Computed values

| crystal | symmetry | system | method | net magnetic moment [μB/atom] |
|---|---|---|---|---|
| tetragonal ReMn5Pt2 | #123 | +3% biaxial strain in the (001) plane | DFT (LDA) | 0.5 |
| orthorhombic PdPtNi2 | #65 | - | DFT (LDA) | 0.5 |